When a neutral Ir antisite on the Mo site (Ir_Mo) (next to 4 Ir and 10 Mo) in AlIr2Mo12Pt [Pmm2] (32-atom supercell, referenced to the pure elements) is calculated with DFT (r2SCAN), the formation energy is -0.37 eV.
We ran DFT (r2SCAN) on a neutral In antisite on the P site (In_P) (site 6 of 8) in Al2Ga5InP8 [Pm] (32-atom supercell, referenced to the pure elements) (remark: doubtful) and found that its formation energy is 3.73 eV.